compound; symmetry; case; method; surface energy [J/m²]
ScNiGa₂; Cmcm; (170) facet, no spin; DFT (r2SCAN); 1.59
kesterite Ag₂ZnGeS₄; -; (121) facet; DFT (r2SCAN); 0.49
Heusler ScCu2In; Fm-3m; (110) surface; DFT (r2SCAN); 1.45
MgV₂Ru₃; P-3m1; (10-11) facet; DFT (r2SCAN); 2.73